We ran harmonic transition-state theory on rev-vdW-DF2 on O2_ads → 2 O_ads on WSi2(112) (tetragonal, Si-terminated, O precoverage 12.9 nm⁻²) (cell cross-section 1.24 nm^2) (remark: this method missed its lab check on clean surfaces' barriers; the surface itself rearranges; the layer rearranges into a higher form than its reference, and a lower one may exist; may include a further rebuilding of the surface) and found that its log10 of the backward rate constant in s⁻¹ (300 °C, per site at unit coverages) is -27.3.

When the reaction Mo((CH3)3CN)2(N(CH3)2)* → Mo((CH3)3CN)(N(CH3)2)* + (CH3)3CN* on Si-terminated Mo5Si3(110) is calculated with harmonic transition-state theory on optB88-vdW//rev-vdW-DF2 (remark: the same calculation in rev-vdW-DF2 missed its lab check on barriers; a ligand is bound by another atom than usual), the log10 of the backward rate constant in s⁻¹ (300 °C, per site at unit coverages) is -1.0.

When the reaction IrCp(CO)2* → Ir(cyclo[CCHCHCHCH])(CO)2* + H* on Al/Ir-terminated IrAl(110) is calculated with harmonic transition-state theory on rev-vdW-DF2 (remark: this method missed its lab check on barriers; an adsorbate's ring lies on the surface, and has nearly left its metal), the log10 of the backward rate constant in s⁻¹ (300 °C, per site at unit coverages) is 3.2.

When dissociation of adsorbed AlI2 into AlI* and I* on Al-terminated NiAl(100) is calculated with harmonic transition-state theory on r2SCAN+rVV10//rev-vdW-DF2 (remark: the same calculation in rev-vdW-DF2 missed its lab check on barriers), the log10 of the backward rate constant in s⁻¹ (300 °C, per site at unit coverages) is 5.5.